{"formula": "Ga2O3 in the amorphous phase", "case": "O atom (neighbours Ga at 1.89 Å (which has 5 O), Ga at 1.89 Å (3 O), Ga at 1.92 Å (6 O); 2.79 Å from the defect) at interstitial H (charge -1; as H on metal; nearest metals Ga at 1.6 Å, Ga at 2.4 Å, Ga at 2.6 Å, Ga at 2.9 Å and Ga at 2.9 Å)", "xc": "r2SCAN ΔSCF", "remark": "not checked against measurements; a learned potential made the glass; the structure isn't a minimum in HSE06; usually not the lowest form at this charge; without the cell's charged background, about 0.2 eV higher per unit of positive charge", "core-level O 1s binding-energy shift (relative to its element's mean in the defect-free film) [eV]": -0.45}
{"formula": "clean (0001) surface of ruthenium", "case": "O atom (bonded to C, and to Ru of the surface; one of 3 alike) of intact adsorbed tricarbonyl(2,3-dimethylbutadiene)ruthenium, adsorbed at an areal density of 0.99/nm²", "xc": "r2SCAN ΔSCF on r2SCAN+rVV10 geometries", "remark": "not checked against measurements; at best metastable, as a reacted form is lower", "core-level O 1s binding-energy shift (relative to O bonded to C in gaseous Ru(dmbd)(CO)3, after adding the adsorbate-free surface's work function) [eV]": -3.23, "initial-state part of the O 1s shift (relative to O bonded to C in gaseous Ru(dmbd)(CO)3, after adding the adsorbate-free surface's work function) [eV]": -0.20, "final-state (screening) part of the O 1s shift (relative to O bonded to C in gaseous Ru(dmbd)(CO)3, after adding the adsorbate-free surface's work function) [eV]": -3.03}
{"formula": "In2O3 in the amorphous phase", "case": "O atom (neighbours In at 2.10 Å (which has 5 O), In at 2.11 Å (6 O), In at 2.13 Å (5 O); 2.68 Å from the defect) at interstitial H (charge -1; as H on metal; nearest metals In at 1.8 Å, In at 2.0 Å, In at 2.5 Å, In at 3.3 Å and In at 3.7 Å)", "xc": "LAK ΔSCF on r2SCAN geometries", "remark": "not checked against measurements; a learned potential made the glass; usually not the lowest form at this charge; without the cell's charged background, about 0.2 eV higher per unit of positive charge", "core-level O 1s binding-energy shift (relative to its element's mean in the defect-free film) [eV]": -0.52}
{"formula": "amorphous ZrO2 on an amorphous Al2O3 substrate", "case": "O atom (bonded to 2 Al at 1.73 to 1.76 Å with an angle of 115°; 3.3 Å from the defect's centre; 4.7 Å into the amorphous Al2O3 from the interface) at an O vacancy (charge 0; 5.2 Å into the amorphous Al2O3 from the interface) in a stack", "xc": "HSE06 ΔSCF", "remark": "atoms' shifts narrowly missed their lab check; one small model of the interface; includes this model's interface dipole", "core-level O 1s binding-energy shift (relative to the mean line inside the amorphous ZrO2 without the defect) [eV]": 0.25}